* Ga2O3 [R3m, no. 160]: DFT (r2SCAN) r2SCAN Eg w/o SOC 2.70 eV; vs experiment: Ga2O3 (monoclinic, C2/m): band gap 4.9 eV
* UReC2 [Pnma, no. 62]: DFT (r2SCAN) EF-referenced center of mass of the occupied C 2p partial DOS -4.21 eV
* C5H6Br2N2 [Cmce, no. 64]: r2SCAN+rVV10 distance to the convex hull 218 meV atom⁻¹, cohesive energy 4.49 eV/atom, D_calc 2.26 g/cc
* Zr4Ti [Ibam]: DFT (r2SCAN) ε2^inter(0.5 eV) 91, ε2^inter(0.75 eV) 62, ε2^inter(1 eV) 54, ε2^inter(1.25 eV) 38, ε2^inter(1.5 eV) 32, ε2^inter(2 eV) 24
* PbMgS2 [R-3m, no. 166]: r2SCAN shifted to the HSE06 gap + spin-orbit coupling theoretical offset of the absorption onset above the band gap 0.84 eV, photon energy at which the direct absorption coefficient reaches 10 μm⁻¹ 2.73 eV, direct absorption coefficient at 589 nm 1.1 per μm, η_max of an ideal 0.5 μm thick solar cell (direct transitions only) 12.7 %
* MgCu2Ge [Cmcm, no. 63]: DFT (r2SCAN) main component Vzz of the EFG tensor at Mg 0.61 ×10²¹ V/m², EFG asymmetry (Mg) 0.37, Mg quadrupolar coupling constant CQ (absolute value) 2.93 MHz, Mg NQR frequency ν_NQR (highest line) 0.857 MHz, main component Vzz of the EFG tensor at Cu -2.21 ×10²¹ V/m², EFG asymmetry (Cu) 0.08
* Li2PbSiSe3S [Cm, no. 8]: DFT (r2SCAN) atomic volume 22.9 Å³/atom
* Li3U2PuS6 [C2/m, no. 12]: DFT (r2SCAN) ΔEf -1.79 eV/atom